Calculated properties

| Compound | Space group | Case | Method | Result |
|---|---|---|---|---|
| CsTmS2 | R-3m | N at the S position | r2SCAN+rVV10 with HSE06 band edges | unpaired-electron count n_unp at a net charge of +2 1; unpaired-electron count n_unp at a net charge of +1 0.00; unpaired-electron count n_unp at a net charge of 0 1; unpaired-electron count n_unp at a net charge of -1 0.00 |
| BaB2Se6 | Cmce | Cl at the Se position, site 16g at 0.21 0.19 0.59 | r2SCAN with HSE06 band edges | unpaired-electron count n_unp at a net charge of +1 0.00; unpaired-electron count n_unp at a net charge of 0 1; unpaired-electron count n_unp at a net charge of -1 0.00 |